Calculated properties

LAK on r2SCAN geometries gives an O atom (bonded to 1 Ga and 3 Zn; 2.74 Å from the defect) at an O vacancy holding one H (charge +1; as H on metal; the missing O was bonded to 1 In, 1 Ga and 1 Zn; nearest metals Ga at 1.7 Å, Zn at 2.1 Å, In at 2.3 Å, Zn at 2.8 Å and Zn at 3.0 Å) in amorphous InGaZnO4 (a-InGaZnO4) (remark: such values missed their lab check; a learned potential made the glass) a C_Q(¹⁷O) of -2.62 MHz.